Calculations on the aqueous cleavage of the Si-N bond of Si(NH2)2F-NHSiH3 (a cluster model of silicon nitride) by HF2⁻ (no further explicit waters, etchant at 1 mol/L, associative path) with ωB97M-V/SMD//B3LYP-D4 (remark: this method missed its lab check; probably overstates the barrier, as another protonated group would leave first; with so few waters the separated reactants lie too high, so the etchant seems too reactive; ωB97M-V's Si-N barriers are far below those from measured etch rates) yield an activation free energy at 25 °C (largest rise from the reactants or any earlier minimum, on or off the pathway) of 49.5 kJ/mol, a log10 of the reaction rate per bond in 1/s from the Eyring equation at 25 °C with 1 M etchant of 4.1 and a log k2 (Eyring, per bond, k2 in M⁻¹ s⁻¹, 25 °C, infinite dilution) of 6.8.
With DFT-PBEsol, we obtain for tetragonal (P42/nmc) HfO2 (clamped to the polar phase's (101) plane at +2% biaxial strain, in its own lowest orientation) (remark: not checked against measurements; the tetragonal cell is distorted, and is tetragonal only on average) a minimum pseudocubic lattice parameter of 5.039 Å, an intermediate-length cell edge in the pseudocubic setting of 5.118 Å and a longest pseudocubic lattice constant of 5.171 Å.
With r2SCAN ΔSCF, we obtain for a hydroxyl's O at interstitial H (charge -1; with two electrons trapped on metals) in In-Ga-O in the amorphous phase (In:Ga at. ratio 2:1) (remark: a learned potential made the glass; without the cell's charged background, about 0.2 eV higher per unit of positive charge; some sites may ionize in a larger cell; some sites aren't minima in HSE06; some sites include a lasting rearrangement of the glass; most sites are probably less stable than at charge +1) a ΔEB(O 1s) relative to the O average in the defect-free film (mean of 8 sites) of 1.18 eV, an O 1s BE shift vs. the defect-free film's O mean (lowest of 8 sites) of 0.23 eV and an O 1s chemical shift with respect to the average O 1s binding energy in the defect-free film, highest of 8 sites of 2.07 eV.
With ωB97M-V//r2SCAN+rVV10, we obtain for the reaction In* + 3 F* + 2 CH3OH(g) → In vacancy + InF(OCH3)2(g) + 2 HF(g) at a top In atom (originally bonded to 6 F) on (011̄2) InF₃ surface (surface unit cell of 1.17 nm²) (remark: r2SCAN+rVV10 missed its lab check on which materials etch) an energy of the overall reaction per atom removed of 5.53 eV.
Calculations on free-standing wz-GaN(0001) (bulk space group P6_3mc, thickness of 6 cation layers) ((2×2) surface cell of 35 Å², Cl⁻ added to the positive face and H⁺ to the negative face, 3 of each) with r2SCAN+rVV10 (remark: not checked against measurements; sensitive to the arrangement of H; the k-mesh can miss a band edge) yield an ionisation potential at the positive polar surface of 7.94 eV, an ionization potential of the negatively polarized surface of 4.24 eV, an electron affinity of the positive polar surface of 5.55 eV, an EA (negative polar face) of 1.85 eV and a calculated bandgap (counting any surface states) of 2.39 eV.
With harmonic transition-state theory on RPBE//rev-vdW-DF2, we obtain for CH₃NH₂_ads → CH₂NH₂_ads + H_ads on aluminum-terminated Al₃Ta(110) (remark: a lower minimum than the products' lies just after the saddle) a log10 of the reverse rate constant in s⁻¹ at 300 °C, per site at unit coverages of 2.7.
With scalar-relativistic r2SCAN, we obtain for a single gas-phase pair of neutral He and Fe atoms (lowest-lying state found, unrestricted orbitals) a Nα − Nβ at R = 0.05 Å of 2, a Nα − Nβ at R = 0.07 Å of 2, a Nα − Nβ at R = 0.1 Å of 2, a Nα − Nβ at R = 0.125 Å of 2, a Nα − Nβ at R = 0.15 Å of 2 and a Nα − Nβ at R = 0.2 Å of 2.
With optB88-vdW//rev-vdW-DF2, we obtain for MoCl₄ adsorbed on Mo(110) with a precoverage of 7.1 CH₃ nm⁻² (1.12 nm² surface supercell) (remark: the same calculation in rev-vdW-DF2 missed its lab check on clean surfaces) a chemisorption or physisorption energy (negative if bound) of -2.15 eV.
Calculations on H2 adsorbed on amorphous Ta₂O₅ at a coverage of 4.7 OH/nm² after conversion of one O-H* site to O-Ru(CO)₃(tmm·H)* by Ru(tmm)(CO)₃ with no gaseous byproduct (1.27 nm² periodic slab, gas held at 10 Pa) with transition-state theory on r2SCAN+rVV10 (remark: not checked against measurements; one patch of a glass that a learned potential made; the slab has a lower form) yield a log10(equilibrium coverage) of the molecularly adsorbed species at 250 °C, as a fraction of sites and with reactions neglected of -5.3.
With RPBE, we obtain for a 5-atom Au cluster on Ru(0001) (unreacted with the surface) (remark: the same calculation in r2SCAN+rVV10 missed its lab check; a larger cell may hold a lower, longer shape) an energy of the heaped or upright form less the flat-lying form of 0.31 eV.
Calculations on nitrogen substituting for oxygen in amorphous indium gallium oxide with In:Ga = 1:1 (original O-site coordination: 1 Ga + 2 In at 1.81, 2.05 and 2.21 Å, respectively) with DFT-HSE06 (remark: a learned potential made the glass; not checked against measurements, and a related check on crystals missed; the RPA puts such levels lower in energy; one site in one model) yield a (+/-) level's depth below the conduction band minimum of 0.78 eV.
Calculations on a Zr atom (bonded to 4 F, and to 2 O of the surface) of intact adsorbed ZrF4 on α-cristobalite SiO₂(101) surface with 4.9 single silanol groups per nm² (adsorbed at an areal density of 0.61/nm²) with HSE06 ΔSCF on r2SCAN+rVV10 geometries (remark: its lab check passed, but had no case like this; its calibration, in a metal, may not carry over; less sure for a transition metal in a compound) yield a Zr 3d5/2 core-electron binding energy (CEBE) from the adsorbate-free substrate's vacuum level on a scale anchored to one measured line of 189.35 eV.